PET-OMAD-S (machine-learned potential) predicts that BeCd2S3SeZn (space group #6) has an E_form of -0.7 eV atom⁻¹.

rVV10 gives HfPt2S6 (space group #148) a bulk modulus B_0 of 41 GPa.

SevenNet-l3i5 (machine-learned potential) predicts that CdGa2Se2Te2 (space group #5) has a volume per atom of 31 Å³/atom.

WC gives CoLaP (space group #109) (+1.6% equibiaxial strain in (001)) an average DOS within approximately ±0.2 eV of the Fermi level of 1.073 states/eV per atom.

DFT (r2SCAN) predicts that CdMgSSe (space group #25) (-0.8% equibiaxial strain in (010)) (remark: without LO-TO splitting) has a highest Γ-point phonon frequency of 341 cm⁻¹.

In experiments on FHOZn (Pna21), the optical gap is 3.6 eV (298 K, direct transition assumed in Tauc analysis, UV-Vis Tauc plot). GW (G₀W₀@r2SCAN) predicts that FHOZn (space group #160) (space group Cm before optimization) has a calculated bandgap energy of 6.2 eV.

DFT (r2SCAN) gives CrHf2In (space group #65) an average DOS within approximately ±0.4 eV of the Fermi level of 0.622 states/eV per atom.

DFT (PBEsol) gives ordered Mo0.75W0.25O3 (space group #1) a highest Γ-point phonon frequency of the simulation cell of 1029 cm⁻¹ and a mixing energy relative to WO3 and MoO3 in the P21/c structure of 2.814 meV per atom.

DFT (LDA) gives Co2MnPb (space group #225) (remark: without LO-TO splitting) a highest Γ-point phonon frequency of 238 cm⁻¹.

DFT (PBEsol) gives Hf6NiGe2 (space group P-62m) (+1% uniaxial strain along [0001]) an average DOS within approximately ±0.2 eV of the Fermi level of 0.941 states/eV per atom, a strain energy of 0.694 meV per atom and a uniaxial stress σ (positive in tension) of 0.924 GPa.

DFT (PBEsol) predicts that Al2GaN3 (space group #139) (under an applied pressure of 10 GPa) (remark: doubtful) has a lattice thermal conductivity κ_L along c at 300 K of 29.03 W m-1 K-1.

WC gives Mg2LaNbO6 (space group I4/m) a m_e* of 0.33 m0.